DFT results

Task: estimate the r²SCAN result for dimagnesium plumbide (Mg2Pb) (Fm-3m) (pressurized to 2 GPa) (remark: doubtful: the gap is so narrow that the bands may be inverted).
Answer: hole mass (harmonic mean over directions) 0.105 m_e
Experimentally, Mg2Pb (Fm-3m) at ambient pressure has a hole mass of 0.35 m_e.

Task: estimate the revPBE result for MoS2Se2W (Pm) (-3% biaxial strain parallel to (001)).
Answer: hole mass (harmonic mean over directions) 0.922 m_e

Task: estimate the PBE+D4 result for Cu7NaO4 (C2/m).
Answer: hole mass (harmonic mean over directions) 1.105 m_e

Task: estimate the revTPSS result for silver tantalate (AgTaO3) (R-3c) (uniaxial strain ∥ [0001]: -1.5%).
Answer: hole mass (harmonic mean over directions) 1.967 m_e, energy relative to the unstrained cell 1.491 meV/atom and uniaxial stress, positive in tension -2.385 GPa

Q: What does r²SCAN give for Mo2S7SeW2 (Pm)?
A: The hole mass (harmonic mean over directions) is 0.676 m_e.

Q: What does GGA-PBEsol give for BeZn3S4 (P3m1)?
A: The hole mass (harmonic mean over directions) is 0.489 m_e, the shear modulus (Hill average) is 37.66 GPa, the Young's modulus (Hill average) is 97.98 GPa, the elastic constant C11 is 130.8 GPa and the elastic constant C12 is 58.91 GPa.

Task: estimate the GGA-PBEsol result for AgBr2Cu (R-3m) (using the AgCuCl2 cell parameters) (remark: doubtful).
Answer: hole mass (harmonic mean over directions) 0.407 m_e

Q: What does mBJ give for Pb2HfSnO6 (I4mm)?
A: The hole mass (harmonic mean over directions) is 0.793 m_e.

Task: estimate the GGA-PBEsol result for cubic lead(II) zirconate (Pm-3m) (remark: doubtful).
Answer: hole mass (harmonic mean over directions) 1.562 m_e

Q: What does WC give for Zn3InGaO6 (R3m) (at 12 GPa)?
A: The hole mass (harmonic mean over directions) is 1.006 m_e.

Task: estimate the r²SCAN result for Rh2O3 (R-3c).
Answer: hole mass (harmonic mean over directions) 2.498 m_e

Q: What does GGA-PBE give for AgAlMo2O8 (P2) (remark: doubtful)?
A: The hole mass (harmonic mean over directions) is 1.922 m_e.